When the band of the antisymmetric deformation of SiH3 bonded to Si (2 modes per cell) at the reacting site before the step Si2H5* → SiH* + SiH4(g) (at two bonded surface atoms (Si-Si2H5 and Si-H)) on otherwise H-covered Si(110) (1.3 nm² cell) is calculated with PBEsol, the intensity-weighted ⟨ν̃_harm⟩ is 890 1/cm. We ran LAK ΔSCF on r²SCAN geometries on a Ga atom (neighbours O at 1.83, 1.85 and 1.94 Å; H at 1.59 Å; nearest metal Ga at 3.02 Å; 1.59 Å from the defect) at an O vacancy holding one H (charge +1; as H on metal; the missing O was bonded to 2 Ga and 1 Zn; nearest metals Ga at 1.8 Å, Zn at 2.0 Å, Ga at 2.7 Å, Zn at 3.1 Å and Zn at 3.6 Å) in InGaZnO4 (amorphous, low density, 5.24 g/cm³) (remark: not checked against measurements; a learned potential made the glass; without the cell's charged background, about 0.2 eV higher per unit of positive charge) and found that its Ga 2p BE shift vs. mean Ga BE of the defect-free film is 0.27 eV.